BiSbTe3 (P2/m), Ti on Sb's site, an ordered alloy | DD-RSH-CAM | distance from the Ti atom to its nearest neighbour, Te (charge 0) 2.88 Å | displacement of the Ti atom from the lattice site (charge 0) 0.20 Å | distance from the Ti atom to its nearest neighbour, Te (charge -1) 2.95 Å | displacement of the Ti atom from the lattice site (charge -1) 0.12 Å